K2Pt4Zn3 in Ibam; r²SCAN; formation energy: -0.2 eV per atom
PbMn2GeO6 in R3; r2SCAN+rVV10; formation energy: -1.8 eV per atom
CoNi5 in P-62m; r²SCAN; formation energy: 0.0 eV per atom
ThCoAl2Ge in I4mm; r²SCAN; formation energy: -0.6 eV per atom
Lu12Ni2In3 in I4/mmm; r²SCAN; formation energy: -0.3 eV per atom
scandium tantalate (ScTaO4) in P-1; r²SCAN; formation energy: -3.5 eV per atom
Mn3Pd3P2 in P-62m; r²SCAN; formation energy: -0.5 eV per atom
LaSc4Al5 in R-3m, spin polarisation off; r²SCAN; formation energy: -0.4 eV per atom
MnPa2O6 in P42/mnm; r2SCAN+U; formation energy: -3.5 eV per atom
K4MnTe2Cl2 in P42/mmc; r2SCAN+rVV10; formation energy: -1.6 eV per atom
cesium tetrachlorogallate (CsGaCl4) in P-421c; GGA-PBE; formation energy: -1.6 eV per atom
lanthanum lutetium oxide (LaLuO3) in Cmcm; HSE; formation energy: -3.5 eV per atom